DFT results

| formula | case | method | surface distortion energy [eV] | adsorbate contribution to the deformation energy [eV] | interaction energy of the deformed adsorbate and surface [eV] | non-local dispersion part of the adsorption energy [eV] | zero-point energy change upon adsorption (ΔZPE) [eV] | highest-frequency harmonic mode of the adsorbate [1/cm] |
|---|---|---|---|---|---|---|---|---|
| N2 adsorbed on an α-cristobalite SiO2(101) slab carrying 4.9 Si-CH3 per nm² | coverage 0.61 per nm², intact | r²SCAN+rVV10 | 0.00 | 0.00 | -0.10 | -0.08 | 0.01 | 2428 |